DFT (r2SCAN) run on cubic LiPa3O8 (Pm-3m) finished: density = 9.13 g/cm³, energy above competing phases = -30 meV/atom, cohesive energy = 7.32 eV/atom
DFT (r2SCAN) run on tetragonal NaBaZrSbO6 (P4/nmm), elements: metals finished: energy of the cheapest swap of two unlike atoms = 0.13 eV
rev-vdW-DF2 run on monoclinic Ga8SnO12F4 (C2/m) finished: formation energy = -2.1 eV per atom
DFT (r2SCAN) run on monoclinic LiHf2N3 (C2/m) finished: volume = 11 Å³ per atom